Computed values

(111) surface of iridium with 25% of its fcc hollows occupied by oxygen in a 2×2 superstructure, surface Ir atom (bonded to 9 Ir, and to Ir of the adsorbate; 1.2 Å below the adsorbate-free surface's top heavy atom; one of 3 alike) beside intact adsorbed (1,3-cyclohexadiene)(methylcyclopentadienyl)iridium, at a coverage of 0.98/nm² by r2SCAN+rVV10 (remark: partly dissociated, with a bond stretched by over 18%; a bond of the surface opens) → smallest bonded Ir–Ir distance 2.63 angstrom, Ir-Ir bond length (max) 2.75 angstrom, bond length from surface Ir to adsorbate Ir 2.70 angstrom